Computed values

formula & system & method & remark & result \\
\hline
amorphous HfO$_2$ (6.7 OH per nm²) after chemisorption of Ru(C$_6$H$_6$)(chd) as O-Ru(C$_6$H$_6$)(chd·H)* at O-H* sites, with no ligand released & H2 adsorbed, surface cell area 1.19 nm² & transition-state theory on HSE06-D3(BJ)//r2SCAN+rVV10 & not checked against measurements; one patch of a glass that a learned potential made & Arrhenius parameter E$_a$ of molecular desorption at 250 °C 0.06 eV; 150 °C rate constant for desorption as the intact molecule, as log10(k/s⁻¹) 12.0; 250 °C rate constant for desorption as the intact molecule, as log10(k/s⁻¹) 12.2; 350 °C rate constant for desorption as the intact molecule, as log10(k/s⁻¹) 12.3; 450 °C rate constant for desorption as the intact molecule, as log10(k/s⁻¹) 12.3 \\
clean (100) surface of TiN & reaction LaCp3 → La(C5H5)2* + C5H5* (LaCp3 = tris(cyclopentadienyl)lanthanum), surface cell area 1.16 nm² & RPBE//r2SCAN+rVV10 & r2SCAN+rVV10 missed its lab check on barriers; crowded by its periodic images; the path was followed in a higher electronic state & surface reaction barrier starting from the adsorbed state 0.94 eV; saddle-point energy relative to the isolated reactants 1.84 eV \\
(0001) surface of wurtzite CoO bearing 5.7 bridging OH groups per square nanometre, representing cobalt native oxide & reaction C3H9OSi* + H2O → C3H10OSi + OH* at a full inhibitor layer of (dimethylamino)trimethylsilane (bound by SiMe3(NMe2) + H* → SiC3H9* + C2H7N; 2.8 per nm²), surface cell area 1.40 nm² & r2SCAN+rVV10 & this method missed its lab check on layers' densities and losses & adsorbed-product state energy with respect to the isolated reactants -0.21 eV; ΔE$_{rxn}$ (separated reactants → separated products) 0.86 eV; energy of the separated products relative to the separated reactants, with surface annealing 0.70 eV; E$_{des}$ of the gaseous product 1.06 eV \\
bare (110) face of tungsten & reaction Hf(NMe2)4 → Hf(NMe2)3* + NMe2* (Hf(NMe2)4 = tetrakis(dimethylamido)hafnium) at a full inhibitor layer of dichlorodimethylsilane (bound by SiMe2Cl2 → SiC2H6* + 2 Cl*; 2.0 per nm²), surface cell area 1.48 nm² & optB88-vdW//r2SCAN+rVV10 & not checked against measurements; the inhibitors move aside, over an unknown barrier & saddle-point energy relative to the isolated reactants -0.13 eV; surface reaction barrier starting from the adsorbed state 0.78 eV; shift of the transition-state energy by the inhibitor, inhibited less uninhibited surface, each at its best site 2.83 eV; adsorbed-product state energy with respect to the isolated reactants -1.17 eV \\
amorphous SiO2 with 4.1 OH per nm² & reaction [C4H9O3P]H* + Hf(MeCp)2Me(OMe) → [C4H9O3P]Hf(MeCp)2(OMe)* + CH4 (Hf(MeCp)2Me(OMe) = methoxo(methyl)bis(methylcyclopentadienyl)hafnium) at a full inhibitor layer of butylphosphonic acid (bound by BuPO3H2 + OH* → PC4H10O3* + H2O; 3.4 per nm²), 1.45 nm² cell, gas at 10 Pa & transition-state theory on rev-vdW-DF2//r2SCAN+rVV10 & not checked against measurements; a spectator ligand has slipped on or left its metal; from a constrained structure, not a true saddle; one patch of a glass that a learned potential made; the separated products may be too high; the slab has a lower form; the top may be a constrained point on the way into the layer; with estimated vibrations & log10 of the net rate per site in s⁻¹ at 150 °C, ignoring competing reactions -12.3; log10 of the net rate per site in s⁻¹ at 250 °C, ignoring competing reactions -10.5; log10 of the net rate per site in s⁻¹ at 350 °C, ignoring competing reactions -9.3 \\
H-terminated Ru(0001) with one H atom in every fcc hollow & reaction RuCp2 → C10H9Ru* + H* (by C-H scission; RuCp2 = bis(cyclopentadienyl)ruthenium), surface cell area 1.01 nm² & r2SCAN+rVV10 & this method missed its lab check on barriers & surface reaction barrier starting from the adsorbed state 1.44 eV; saddle-point energy relative to the isolated reactants 0.81 eV \\
bare Cu(111) & reaction [C8H20NSi]* + Ru(EtCp)2 → EtCp* + [C8H20NSi]Ru(EtCp)* (Ru(EtCp)2 = bis(ethylcyclopentadienyl)ruthenium) at a full inhibitor layer of butyl(dimethylamino)dimethylsilane (bound by SiMe2(nBu)(NMe2) → SiC8H20N* + ½ H2; 1.3 per nm²), less one molecule per cell,, 1.48 nm² cell, gas at 10 Pa & transition-state theory on r2SCAN+rVV10 & not checked against measurements; from a constrained structure, not a true saddle; with estimated vibrations & log10 of the first-order pre-exponential factor for reaction of the adsorbed species in s⁻¹ at 250 °C 13.9; log10 of the first-order rate constant for reaction of the adsorbed species, in s⁻¹, at 250 °C -31.6 \\
Si(100)-(2×1), with one H on each dimer atom, carrying the product of MoOCl4 → MoOCl3* + Cl* (opening one of the surface's Si-Si bonds) & H2 adsorbed, surface cell area 1.18 nm² & r2SCAN+rVV10 & not checked against measurements; the precursor's own reaction is doubtful & molecular E$_{ads}$, negative for exothermic adsorption -0.05 eV \\
a-MoO$_3$ surface (4.1 OH nm⁻²) representing the native oxide of molybdenum & reaction O-H* + Ru(EtCp)(dmpd) → O-Ru(dmpd)* + EtCpH (Ru(EtCp)(dmpd) = (2,4-dimethylpentadienyl)(ethylcyclopentadienyl)ruthenium), at a gas pressure of 10 Pa, in a 1.46 nm² simulation cell & transition-state theory on HSE06-D3(BJ)//r2SCAN+rVV10 & r2SCAN+rVV10 missed its lab check on sticking probabilities; a spin crossing wasn't calculated; an approximate top, which may be no true saddle; an electron probably moves on adsorption; its electronic state is in doubt; one patch of a glass that a learned potential made; the adsorbed molecule is an ion; the path was followed in a higher electronic state; with estimated vibrations & log10 of the first-order rate constant for reaction of the adsorbed species, in s⁻¹, at 250 °C -6.1 \\
adsorbate-free (010) face of NiSi (Miller indices referred to the Pnma cell with b shortest) & reaction C4H9S* → C4H9* + S* at a full inhibitor layer of butanethiol (bound by BuSH → C4H9S* + H*; 4.4 per nm²), surface cell area 1.13 nm² & rev-vdW-DF2//r2SCAN+rVV10 & r2SCAN+rVV10 missed its lab check on layers' densities and losses; a lower path may exist; the slab has a lower form & activation energy 0.52 eV \\
bare (110) face of molybdenum & reaction C5H14NSi* → CH2* + C4H12NSi* at a full inhibitor layer of (dimethylamino)trimethylsilane (bound by SiMe3(NMe2) → SiC5H14N* + ½ H2; 2.0 per nm²), surface cell area 1.54 nm² & transition-state theory on rev-vdW-DF2//r2SCAN+rVV10 & r2SCAN+rVV10 missed its lab check on layers' densities and losses; faster ways of decomposing weren't searched; the product can fall back, so it assumes a further step that takes 1 s; the products may lie far above their lowest places; with estimated vibrations & log10 of the net rate per site in s⁻¹ at 150 °C, ignoring competing reactions 3.1; log10 of the net rate per site in s⁻¹ at 250 °C, ignoring competing reactions 2.3; log10 of the net rate per site in s⁻¹ at 350 °C, ignoring competing reactions 1.8; log10 of the net rate per site in s⁻¹ at 450 °C, ignoring competing reactions 1.4 \\
amorphous Al2O3 with 7.2 F per nm² & reaction HfCl4 → HfCl3* + Cl* at a full inhibitor layer of aniline (bound by aniline → aniline*; 0.9 per nm²), 1.11 nm² cell & optB88-vdW//r2SCAN+rVV10 & not checked against measurements; in the adsorbed product the ligand only bridges to the surface; one patch of a glass that a learned potential made; the slab has a lower form & adsorbed-product state energy with respect to the isolated reactants -1.29 eV \\